* NiCaO3(100) surface (I4/mcm, tetragonal), 10.1 Å thin film: DFT-r2SCAN mean nearest-neighbour distance 1.937 Å, film thickness measured between the outermost atomic centers 9.481 Å, smallest interatomic separation 1.745 Å
* InMg6Ba2(100) surface (C2/m, monoclinic), 21.2 Å thin film: DFT-r2SCAN mean nearest-neighbour distance 3.102 Å, film thickness measured between the outermost atomic centers 19.59 Å, smallest interatomic separation 2.858 Å
* Pt2Ca5(001) surface (C2/c, monoclinic), 3.7 Å thin film: DFT-r2SCAN mean nearest-neighbour distance 2.790 Å, film thickness measured between the outermost atomic centers 3.487 Å, smallest interatomic separation 2.759 Å
* Ga2In2N3As(11-20) surface (R3m, rhombohedral), 3.5 Å thin film: DFT-r2SCAN mean nearest-neighbour distance 1.965 Å, film thickness measured between the outermost atomic centers 3.130 Å, smallest interatomic separation 1.836 Å
* Sn4AuCo(101) surface (P4/mmm, tetragonal), 7.4 Å thin film: DFT-r2SCAN mean nearest-neighbour distance 2.688 Å, film thickness measured between the outermost atomic centers 5.605 Å, smallest interatomic separation 2.605 Å
* Au9Mg2(001) surface (C2/m, monoclinic), 6.2 Å thin film: DFT-r2SCAN mean nearest-neighbour distance 2.767 Å, film thickness measured between the outermost atomic centers 5.343 Å, smallest interatomic separation 2.733 Å
* MgCa2Sr2(100) surface (I4/mmm, tetragonal), 4.2 Å thin film: DFT-PBEsol mean nearest-neighbour distance 3.659 Å, film thickness measured between the outermost atomic centers 2.558 Å, smallest interatomic separation 3.621 Å
* MgZrRhIn (F-43m), (110) surface, 4.6 Å film: DFT-r2SCAN mean nearest-neighbour distance 2.769 Å, film thickness measured between the outermost atomic centers 4.356 Å, smallest interatomic separation 2.600 Å
* Sn3NiRh2La3(10-10) surface (P-62m, hexagonal), 12.9 Å thin film: DFT-r2SCAN mean nearest-neighbour distance 2.819 Å, film thickness measured between the outermost atomic centers 11.60 Å, smallest interatomic separation 2.695 Å
* ordered In0.5Ga0.5S0.5Se0.5(110) surface (Pmn21, orthorhombic), 11.8 Å thin film: DFT-PBEsol mean nearest-neighbour distance 2.414 Å, smallest interatomic separation 2.277 Å
* LaIrSn3 (I4mm), (100) surface, 11.9 Å film: DFT-r2SCAN mean nearest-neighbour distance 2.746 Å, film thickness measured between the outermost atomic centers 10.02 Å, smallest interatomic separation 2.520 Å
* ZnMg2O3, slab model of the (001) surface, thickness ≈ 13 Å, indexed as {100} in the underlying cubic cell, Hg substituted for the outermost Zn: DFT-PBEsol mean nearest-neighbour distance 2.125 Å, geometric thickness (center to center of the outermost atoms) 11.68 Å, nearest-neighbour separation between a substitutional atom and the host film 2.170 Å
* Al3CuNi2Y3, slab model of the (10-10) surface, ~12 Å thick, indexed on the ordered crystal's axes, outermost Y replaced by Er: DFT-PBEsol mean nearest-neighbour distance 2.627 Å, geometric thickness (center to center of the outermost atoms) 10.82 Å, nearest-neighbour separation between a substitutional atom and the host film 2.834 Å
* CuPd2Sc3(10-10) surface (P-3m1, trigonal), 4.0 Å thin film: DFT-r2SCAN mean nearest-neighbour distance 2.610 Å, film thickness measured between the outermost atomic centers 2.727 Å, smallest interatomic separation 2.530 Å
* beta-bismuth ferrite(001) surface, 8.1 Å thin film: DFT-PBEsol (remark: not the ground state) mean nearest-neighbour distance 1.972 Å, film thickness measured between the outermost atomic centers 7.202 Å, smallest interatomic separation 1.835 Å
* BaPt2Ga2, (100) film, about 9 Å thick, with Al for the outermost Ga: DFT-PBEsol mean nearest-neighbour distance 2.650 Å, geometric thickness (center to center of the outermost atoms) 6.862 Å, nearest-neighbour separation between a substitutional atom and the host film 2.483 Å
* Sn2Pb3SeTe4(100) surface (I4/mmm, tetragonal), 4.5 Å thin film: DFT-r2SCAN mean nearest-neighbour distance 2.962 Å, film thickness measured between the outermost atomic centers 4.020 Å, smallest interatomic separation 2.843 Å
* Sc2GeS(10-10) surface (R-3m, rhombohedral), 6.4 Å thin film: DFT-r2SCAN mean nearest-neighbour distance 2.571 Å, film thickness measured between the outermost atomic centers 6.652 Å, smallest interatomic separation 2.471 Å
* ZnAu2PtSc4(11-20) surface (R-3m, rhombohedral), 11.7 Å thin film: DFT-r2SCAN mean nearest-neighbour distance 2.773 Å, film thickness measured between the outermost atomic centers 9.605 Å, smallest interatomic separation 2.667 Å
* CsO4Br(001) surface (I41/amd, tetragonal), 18.5 Å thin film: DFT-HSE06 mean nearest-neighbour distance 1.879 Å, film thickness measured between the outermost atomic centers 16.70 Å, smallest interatomic separation 1.608 Å
* VPt3S3Se5 (Cm), sheet, 2 layers: r2SCAN+D3(BJ) mean nearest-neighbour distance 2.419 Å, geometric thickness (center to center of the outermost atoms) 8.774 Å, average interlayer distance d 5.648 Å
* Al2Zr6P(10-10) surface (P-62m, hexagonal), 6.5 Å thin film: DFT-r2SCAN mean nearest-neighbour distance 2.745 Å, film thickness measured between the outermost atomic centers 4.739 Å, smallest interatomic separation 2.641 Å
* In2PtRhBa(100) surface (P4/nmm, tetragonal), 9.3 Å thin film: DFT-r2SCAN mean nearest-neighbour distance 2.750 Å, film thickness measured between the outermost atomic centers 7.544 Å, smallest interatomic separation 2.599 Å
* SrCeI4 (C2/c), (100) surface, 4.2 Å film: DFT-PBEsol mean nearest-neighbour distance 3.104 Å, film thickness measured between the outermost atomic centers 3.659 Å, smallest interatomic separation 3.081 Å
* AgSb3(11-20) surface (R-3m, rhombohedral), 12.6 Å thin film: DFT-r2SCAN (remark: doubtful: the cell's symmetry or starting geometry may have kept it from a lower structure) mean nearest-neighbour distance 2.860 Å, smallest interatomic separation 2.795 Å
* PbRhCe(10-10) surface (P-62m, hexagonal), 6.5 Å thin film: DFT-PBEsol mean nearest-neighbour distance 2.734 Å, film thickness measured between the outermost atomic centers 5.113 Å, smallest interatomic separation 2.567 Å
* V2ScB6(10-10) surface (P6/mmm, hexagonal), 9.1 Å thin film: DFT-r2SCAN mean nearest-neighbour distance 1.923 Å, film thickness measured between the outermost atomic centers 7.627 Å, smallest interatomic separation 1.696 Å
* Ir3Mg2Sb(10-10) surface (P-3m1, trigonal), 15.3 Å thin film: DFT-r2SCAN mean nearest-neighbour distance 2.614 Å, film thickness measured between the outermost atomic centers 14.25 Å, smallest interatomic separation 2.482 Å
* AlNiPt2Co2(110) surface (P4mm, tetragonal), 5.7 Å thin film: DFT-r2SCAN mean nearest-neighbour distance 2.507 Å, film thickness measured between the outermost atomic centers 4.147 Å, smallest interatomic separation 2.338 Å
* NbNi2Si2 (I4/mmm), (100) surface, 5.4 Å film: DFT-r2SCAN mean nearest-neighbour distance 2.297 Å, film thickness measured between the outermost atomic centers 3.937 Å, smallest interatomic separation 2.191 Å
* AlW2(11-20) surface (P-3m1, trigonal), 8.9 Å thin film: DFT-r2SCAN mean nearest-neighbour distance 2.618 Å, film thickness measured between the outermost atomic centers 6.810 Å, smallest interatomic separation 2.568 Å
* CsBr (P63/mmc), (10-10) surface, 12.9 Å film: DFT-HSE06 mean nearest-neighbour distance 3.573 Å, film thickness measured between the outermost atomic centers 10.93 Å, smallest interatomic separation 3.513 Å